Simulation summary

r2SCAN predicts that Al substituting for Ga (site 2 of 2) in Sc5Ga3 (C2/m) (1 in 12) has a substitution energy of 0.69 eV.